## AuS2Y (R-3m, #166), Y_{Au}
r²SCAN+rVV10 with HSE06 band edges results
remark: further charges may be stable
0–0 transition energy for electron capture starting from charge state +2: 1.40 eV
Franck-Condon shift d_FC for capture of an electron by a center of charge +2: 0.68 eV
average vibrational quantum for electron capture by a centre of charge +2: 8 meV
HR factor S, lower limit (e⁻ capture, charge state +2): 89.2
classical barrier for electron capture by multiphonon emission at a center of charge +2: 0.19 eV
E_em (radiative e⁻ capture, initial charge +2): 0.72 eV